[r²SCAN+U] CrOsO4 [Pnc2, no. 30]: energy above competing phases = 20 meV/atom
[DFT-PBE] Cs6NaBiTe [P-6, no. 174]: energy above competing phases = 27 meV/atom
[DFT-r2SCAN] LiMnNiSi [F-43m]: energy above competing phases = 23 meV/atom, states at Fermi level = 0.16 per eV per atom
[r²SCAN+rVV10] Y3AsTe2Cl2 [Cmmm, no. 65]: energy above competing phases = 45 meV/atom